Simulation summary

Task: estimate the EAM (force field) result for Co3Pd2Ni3 in Pm, monoclinic (biaxially strained by -2% in the (001) plane).
Answer: strain-induced change in total energy 10.29 meV atom⁻¹ and average of the two in-plane principal stresses (tension taken as positive) -7.205 GPa

Task: estimate the vdW-DF-cx result for PbTiSb2 in R3m (-3.6% uniaxial strain along [0001]).
Answer: strain-induced change in total energy 1.289 meV atom⁻¹ and stress along the uniaxial loading direction (positive for tension) -0.290 GPa

Q: What does PET-OMAD-S (machine-learned potential) give for ScTe in P6_3/mmc, hexagonal (+1.5% [11-20] uniaxial strain)?
A: The strain-induced change in total energy is 0.871 meV atom⁻¹ and the stress along the uniaxial loading direction (positive for tension) is 0.767 GPa.

Q: What does PBE give for ordered W0.5Mo0.5O3 in Amm2, orthorhombic (uniaxially strained by +3% along [010], zero transverse strain)?
A: The strain-induced change in total energy is 4.879 meV atom⁻¹ and the stress along the uniaxial loading direction (positive for tension) is 3.741 GPa.

Task: estimate the SevenNet-0 (machine-learned potential) result for tetrataenite (NiFe) (-0.8% [001] uniaxial strain).
Answer: strain-induced change in total energy 0.313 meV atom⁻¹ and stress along the uniaxial loading direction (positive for tension) -1.126 GPa

Task: estimate the r2SCAN result for a sheet of ZrTiS2Se2 (+2% uniaxial strain along a shortest lattice vector, other dimensions held).
Answer: strain-induced change in total energy 3.080 meV atom⁻¹ and 2D uniaxial stress σ (positive in tension) 1.465 N/m

Task: estimate the MACE-MPA-0 (machine-learned potential) result for FeCoNi in Imm2 (-2% uniaxial strain along [100]).
Answer: strain-induced change in total energy 3.058 meV atom⁻¹ and stress along the uniaxial loading direction (positive for tension) -4.613 GPa

Task: estimate the PET-MAD-S 1.6 (machine-learned potential) result for ScInGa2O6 in R3, rhombohedral (biaxially strained by +0.75% in the (0001) plane).
Answer: strain-induced change in total energy 1.476 meV atom⁻¹ and average of the two in-plane principal stresses (tension taken as positive) 2.968 GPa

Q: What does PET-OMat-S (machine-learned potential) give for Fe6CoPdNi2 in P4mm, tetragonal (+3% [100] uniaxial strain)?
A: The strain-induced change in total energy is 2.797 meV atom⁻¹ and the stress along the uniaxial loading direction (positive for tension) is 2.409 GPa.

Q: What does PBE+U give for TiGeO4 in Cmmm (+2% biaxial strain in the (100) plane, other dimensions held)?
A: The strain-induced change in total energy is 13.63 meV atom⁻¹ and the average of the two in-plane principal stresses (tension taken as positive) is 9.854 GPa.

Task: estimate the PET-OMAD-S+D3(BJ) (machine-learned potential) result for ordered Sc0.75In0.25N in C2/m, monoclinic (biaxially strained by -1% in the (001) plane).
Answer: strain-induced change in total energy 3.101 meV atom⁻¹ and average of the two in-plane principal stresses (tension taken as positive) -4.495 GPa

Q: What does PET-OMAD-S (machine-learned potential) give for a sheet of PtZrSSe3 (+1.5% biaxial strain in its plane)?
A: The strain-induced change in total energy is 3.782 meV atom⁻¹ and the mean normal membrane stress (tension positive) is 1.069 N/m.

Task: estimate the SCAN result for BaPbHf2O6 in Pmm2 (+2.4% uniaxial strain along [001]).
Answer: strain-induced change in total energy 4.438 meV atom⁻¹ and stress along the uniaxial loading direction (positive for tension) 3.866 GPa

Q: What does PET-MAD-S 1.6 (machine-learned potential) give for zincblende FeN in F-43m, cubic ((001) plane strained biaxially by +2.4%, remaining dimensions unchanged)?
A: The strain-induced change in total energy is 19.10 meV atom⁻¹ and the average of the two in-plane principal stresses (tension taken as positive) is 13.06 GPa.

Task: estimate the PBE result for NaTlSb2Se4 in C2/m (+2% uniaxial strain along [001], other dimensions held).
Answer: strain-induced change in total energy 1.922 meV atom⁻¹ and stress along the uniaxial loading direction (positive for tension) 1.035 GPa

Q: What does PBE give for RbLuSe2 in R-3m (+3% uniaxial strain along [0001])?
A: The strain-induced change in total energy is 4.862 meV atom⁻¹ and the stress along the uniaxial loading direction (positive for tension) is 1.757 GPa.

Task: estimate the PET-OMAD-S+D3(BJ) (machine-learned potential) result for ordered CdSe0.5Te0.5 in P3m1, trigonal (biaxially strained by +2.4% in the (0001) plane).
Answer: strain-induced change in total energy 8.121 meV atom⁻¹ and average of the two in-plane principal stresses (tension taken as positive) 1.773 GPa

Task: estimate the PBE+D3(BJ) result for ZrCl4 in P2/c (+2.4% shear strain between [001] and [010]).
Answer: strain-induced change in total energy 0.482 meV atom⁻¹ and σ_shear 0.254 GPa

Task: estimate the PET-OMAD-S (machine-learned potential) result for ordered HfSn0.5Si0.5O4 in I-4m2, tetragonal (biaxially strained by -4.5% in the (110) plane).
Answer: strain-induced change in total energy 47.08 meV atom⁻¹ and average of the two in-plane principal stresses (tension taken as positive) -14.64 GPa

Q: What does EAM (force field) give for L10 AuAg (-1.5% [100] uniaxial strain)?
A: The strain-induced change in total energy is 1.470 meV atom⁻¹ and the stress along the uniaxial loading direction (positive for tension) is -1.936 GPa.

Task: estimate the vdW-DF2 result for an atomically thin sheet of SnO2 (-1% in-plane uniaxial strain perpendicular to the shortest lattice vector).
Answer: strain-induced change in total energy 1.010 meV atom⁻¹ and 2D uniaxial stress σ (positive in tension) -1.033 N/m

Q: What does PBE+D3(BJ) give for PtSSe in C2/m, monoclinic ((010) plane strained biaxially by +4.5%, remaining dimensions unchanged)?
A: The strain-induced change in total energy is 32.36 meV atom⁻¹ and the average of the two in-plane principal stresses (tension taken as positive) is 5.523 GPa.

Task: estimate the LDA result for ScLuO3 in P3m1, trigonal ((0001) plane strained biaxially by +2.4%, remaining dimensions unchanged).
Answer: strain-induced change in total energy 18.01 meV atom⁻¹ and average of the two in-plane principal stresses (tension taken as positive) 10.14 GPa

Q: What does PBE give for thortveitite-type In2Si2O7 (biaxially strained by +2% in the (001) plane)?
A: The strain-induced change in total energy is 5.800 meV atom⁻¹ and the average of the two in-plane principal stresses (tension taken as positive) is 3.664 GPa.

Task: estimate the PET-OMat-S (machine-learned potential) result for HfNb3Si4 in Pm, monoclinic (+2.4% [100] uniaxial strain).
Answer: strain-induced change in total energy 7.441 meV atom⁻¹ and stress along the uniaxial loading direction (positive for tension) 5.976 GPa

Task: estimate the EAM (force field) result for 4H-Cu (+1% [11-20] uniaxial strain).
Answer: strain-induced change in total energy 0.432 meV atom⁻¹ and stress along the uniaxial loading direction (positive for tension) 1.152 GPa

Task: estimate the PBE result for ordered Mg0.75Zn0.25O in Cmmm, orthorhombic (-1.6% [010] uniaxial strain).
Answer: strain-induced change in total energy 1.587 meV atom⁻¹ and stress along the uniaxial loading direction (positive for tension) -3.204 GPa

Q: What does PET-OMat-S (machine-learned potential) give for Mn6ZnGeC2 in P4/mmm, tetragonal (+2.25% [100]/[001] shear strain)?
A: The strain-induced change in total energy is 0.969 meV atom⁻¹ and the σ_shear is 1.240 GPa.

Q: What does LDA give for rocksalt AgCl (+3% [001] uniaxial strain)?
A: The strain-induced change in total energy is 2.631 meV atom⁻¹ and the stress along the uniaxial loading direction (positive for tension) is 1.561 GPa.

Task: estimate the MEAM (force field) result for NiAl in R-3m, rhombohedral (+1.6% [1-100] uniaxial strain).
Answer: strain-induced change in total energy 0.841 meV atom⁻¹ and stress along the uniaxial loading direction (positive for tension) 1.214 GPa

Task: estimate the PBE result for ZrSi3O8 in Fmm2, orthorhombic (-2% [001] uniaxial strain).
Answer: strain-induced change in total energy 1.942 meV atom⁻¹ and stress along the uniaxial loading direction (positive for tension) -1.355 GPa

Q: What does SevenNet-0 (machine-learned potential) give for HfTa3C4 in Pm-3m, cubic (biaxially strained by +2% in the (111) plane)?
A: The strain-induced change in total energy is 11.65 meV atom⁻¹ and the average of the two in-plane principal stresses (tension taken as positive) is 8.070 GPa.